First-principles data

Formula	Case	Functional	Remark	Binding energy of occupied level 16, counted from the highest, with levels of like energy grouped [eV]	Binding energy of occupied level 17, counted from the highest, with levels of like energy grouped [eV]	Binding energy of occupied level 18, counted from the highest, with levels of like energy grouped [eV]	Binding energy of occupied level 19, counted from the highest, with levels of like energy grouped [eV]	Binding energy of occupied level 20, counted from the highest, with levels of like energy grouped [eV]
gaseous GeCl3(OiPr)	name: trichloro(isopropoxy)germane	G0W0@ωB97X-D3(BJ)//ωB97X-D3(BJ)	not checked against measurements	22.9	25.0	25.3	26.5	31.3